Calculations on monoclinic AlZnMgAgO₄ in Pc with the study of doping limits (r2SCAN, against HSE06's band edges) yield a p-type doping limit above the valence-band top of 0.94 eV, a n-type doping limit below the conduction-band bottom of 0.52 eV and a lower doping limit of 0.52 eV. Calculations on tetragonal ordered Sr₀.₂₅Ca₀.₇₅CuN in P-4m2 with the study of doping limits (r2SCAN, against HSE06's band edges) yield a p-type doping limit above the valence-band top of -0.66 eV and a n-type doping limit below the conduction-band bottom of -0.96 eV. With the study of doping limits (r2SCAN+rVV10, against HSE06's band edges), we obtain for defect chalcopyrite Al₂CdTe₄ a p-type doping limit above the valence-band top of 0.45 eV, a n-type doping limit below the conduction-band bottom of 0.55 eV and a higher doping limit of 0.55 eV. Calculations on rhombohedral Ga₃Li₃N₄ in R3m with the study of doping limits (r2SCAN, against HSE06's band edges) yield a p-type doping limit above the valence-band top of 0.86 eV, a n-type doping limit below the conduction-band bottom of 0.58 eV and a lower doping limit of 0.58 eV. Calculations on tetragonal ordered MgSe₀.₅S₀.₅ in P4/mmm with the study of doping limits (r2SCAN+rVV10, against HSE06's band edges) yield a p-type doping limit above the valence-band top of 0.26 eV, a n-type doping limit below the conduction-band bottom of -0.15 eV and a higher doping limit of 0.26 eV. With the study of doping limits (r2SCAN, against HSE06's band edges), we obtain for orthorhombic Sn₂Ge₉Si₂ in P222₁ a p-type doping limit above the valence-band top of -0.53 eV and a n-type doping limit below the conduction-band bottom of -0.13 eV. With the study of doping limits (r2SCAN, against HSE06's band edges), we obtain for monoclinic ordered In₀.₂Al₀.₈As in P2₁ a p-type doping limit above the valence-band top of -0.55 eV, a n-type doping limit below the conduction-band bottom of -0.02 eV and a higher doping limit of -0.02 eV. Calculations on Ga3Te2Se in Cmcm with the study of doping limits (r2SCAN+rVV10, against HSE06's band edges) yield a p-type doping limit above the valence-band top of -0.96 eV and a n-type doping limit below the conduction-band bottom of -0.07 eV. With the study of doping limits (r2SCAN+rVV10, against HSE06's band edges), we obtain for cubic ordered Sr₀.₂₅Ca₀.₇₅Se in Pm-3m a p-type doping limit above the valence-band top of -0.48 eV, a n-type doping limit below the conduction-band bottom of -1.19 eV and a higher doping limit of -0.48 eV. With the study of doping limits (r2SCAN, against HSE06's band edges), we obtain for orthorhombic In₃TlAs₂P₂ in Cmm2 a p-type doping limit above the valence-band top of -0.22 eV and a n-type doping limit below the conduction-band bottom of -1.14 eV. With the study of doping limits (r2SCAN, against HSE06's band edges), we obtain for ZnSiSb2 in I-42d a p-type doping limit above the valence-band top of -0.27 eV and a n-type doping limit below the conduction-band bottom of 0.59 eV. With the study of doping limits (r2SCAN, against HSE06's band edges), we obtain for SnGe2O6 in P42/mnm a p-type doping limit above the valence-band top of 0.65 eV and a n-type doping limit below the conduction-band bottom of -1.57 eV. Calculations on tetragonal As₂O₅ (arsenic pentoxide) in P4₁2₁2 with the study of doping limits (r2SCAN, against HSE06's band edges) yield a p-type doping limit above the valence-band top of 1.49 eV. With the study of doping limits (r2SCAN+rVV10, against HSE06's band edges), we obtain for Sc2Se3 in Fddd a p-type doping limit above the valence-band top of 0.13 eV and a n-type doping limit below the conduction-band bottom of -0.75 eV. With the study of doping limits (r2SCAN, against HSE06's band edges), we obtain for In2GaAs3 in Imm2 a p-type doping limit above the valence-band top of -0.67 eV and a n-type doping limit below the conduction-band bottom of -1.00 eV. Calculations on tetragonal Sn₂PtO₆ in P4₂/mnm with the study of doping limits (r2SCAN+rVV10, against HSE06's band edges) yield a p-type doping limit above the valence-band top of -0.30 eV and a n-type doping limit below the conduction-band bottom of -0.40 eV. With the study of doping limits (r2SCAN+rVV10, against HSE06's band edges), we obtain for orthorhombic GeS (germanium monosulfide) in Cmcm a p-type doping limit above the valence-band top of -1.05 eV. Calculations on tetragonal ordered KTa₀.₅Nb₀.₅O₃ in P4mm with the study of doping limits (r2SCAN, against HSE06's band edges) yield a p-type doping limit above the valence-band top of 0.96 eV and a n-type doping limit below the conduction-band bottom of -1.23 eV. With the study of doping limits (r2SCAN+rVV10, against HSE06's band edges), we obtain for tetragonal Ga₂MgTe₄ in I-4 a p-type doping limit above the valence-band top of 0.70 eV, a n-type doping limit below the conduction-band bottom of 0.67 eV and a lower doping limit of 0.67 eV. With the study of doping limits (r2SCAN, against HSE06's band edges), we obtain for hexagonal BaS (barium sulfide) in P6₃/mmc a p-type doping limit above the valence-band top of -0.01 eV, a n-type doping limit below the conduction-band bottom of -1.39 eV and a higher doping limit of -0.01 eV. With the study of doping limits (r2SCAN+rVV10, against HSE06's band edges), we obtain for rhombohedral WP₈O₁₂ in R-3m a p-type doping limit above the valence-band top of -0.03 eV and a n-type doping limit below the conduction-band bottom of 0.63 eV. With the study of doping limits (r2SCAN+rVV10, against HSE06's band edges), we obtain for stibnite-type BiSbSe₃ a p-type doping limit above the valence-band top of 0.21 eV and a n-type doping limit below the conduction-band bottom of 0.07 eV. With the study of doping limits (r2SCAN, against HSE06's band edges), we obtain for delafossite copper indium oxide a p-type doping limit above the valence-band top of -0.41 eV and a n-type doping limit below the conduction-band bottom of -0.22 eV. Calculations on anatase (titanium dioxide) with the study of doping limits (r2SCAN, against HSE06's band edges) yield a p-type doping limit above the valence-band top of 1.74 eV and a n-type doping limit below the conduction-band bottom of -0.94 eV. With the study of doping limits (r2SCAN+rVV10, against HSE06's band edges), we obtain for rhombohedral YCsSe₂ in R-3m a p-type doping limit above the valence-band top of -0.53 eV and a n-type doping limit below the conduction-band bottom of -1.08 eV. Calculations on BaO in F-43m with the study of doping limits (r2SCAN, against HSE06's band edges) yield a p-type doping limit above the valence-band top of -0.07 eV and a n-type doping limit below the conduction-band bottom of -1.02 eV. With the study of doping limits (r2SCAN, against HSE06's band edges), we obtain for tetragonal Sn₂K₂O₃ in P4₂/nnm a p-type doping limit above the valence-band top of -0.74 eV and a n-type doping limit below the conduction-band bottom of 0.00 eV. Calculations on tetragonal SrO₂ (strontium peroxide) in I4/mmm with the study of doping limits (r2SCAN+rVV10, against HSE06's band edges) yield a p-type doping limit above the valence-band top of -0.18 eV and a n-type doping limit below the conduction-band bottom of 2.53 eV. With the study of doping limits (r2SCAN+rVV10, against HSE06's band edges), we obtain for monoclinic CdLi₄Ge₂Te₃Se₄ in C2 a p-type doping limit above the valence-band top of 0.89 eV, a n-type doping limit below the conduction-band bottom of 0.89 eV and a lower doping limit of 0.89 eV. Calculations on orthorhombic SnMgP₂ in Pna2₁ with the study of doping limits (r2SCAN, against HSE06's band edges) yield a p-type doping limit above the valence-band top of 0.60 eV, a n-type doping limit below the conduction-band bottom of 0.32 eV and a lower doping limit of 0.32 eV. With the study of doping limits (r2SCAN, against HSE06's band edges), we obtain for wurtzite aluminum phosphide a p-type doping limit above the valence-band top of -0.32 eV and a n-type doping limit below the conduction-band bottom of -0.51 eV. With the study of doping limits (r2SCAN+rVV10, against HSE06's band edges), we obtain for orthorhombic ordered Cd₀.₅Zn₀.₅S in Pna2₁ a p-type doping limit above the valence-band top of -0.26 eV, a n-type doping limit below the conduction-band bottom of -0.27 eV and a higher doping limit of -0.26 eV.